Simulation summary

[DFT-PBE] CoNiAl2 in Fm-3m: near-Fermi-level density of states (DOS, window half-width ≈ 0.4 eV) = 0.534 states/eV per atom, spin polarisation in the vicinity of the Fermi level = -10.29 %, maximum site-projected spin moment = 0.617 μB
[LAK] β-Sn in I41/amd: near-Fermi-level density of states (DOS, window half-width ≈ 0.4 eV) = 0.445 states/eV per atom
[r2SCAN+rVV10] TaWS2Se2 in P3m1, I substituting for Se (next to 3 W), 1 in 8 (remark: doubtful: the cells may differ in a second way, such as a distortion that only some of them made, so their differences needn't come from the stated change): near-Fermi-level density of states (DOS, window half-width ≈ 0.4 eV) = 0.353 states/eV per atom
[DFT-PBE] TaB2 in Cmmm: near-Fermi-level density of states (DOS, window half-width ≈ 0.4 eV) = 0.318 states/eV per atom